Ta4FeNi (I422) was studied in r²SCAN, where its absorptive part of the interband relative permittivity at 3 eV equals 20 and its absorptive part of the interband relative permittivity at 5 eV equals 12. Within r²SCAN, Mg4Ni2Ga3 (C2/m) is found to have an absorptive part of the interband relative permittivity at 3 eV of 17 and an absorptive part of the interband relative permittivity at 5 eV of 5.4. Within r²SCAN, BaMg3Ga (P21/m) is found to have an absorptive part of the interband relative permittivity at 3 eV of 9.8 and an absorptive part of the interband relative permittivity at 5 eV of 2.4. Within r²SCAN, MgPd5In4 (P4/mmm) is found to have an absorptive part of the interband relative permittivity at 0.5 eV of 45, an absorptive part of the interband relative permittivity at 0.75 eV of 17, an absorptive part of the interband relative permittivity at 1 eV of 6.2, an absorptive part of the interband relative permittivity at 1.25 eV of 3.0, an absorptive part of the interband relative permittivity at 1.5 eV of 1.8 and an absorptive part of the interband relative permittivity at 2 eV of 3.9.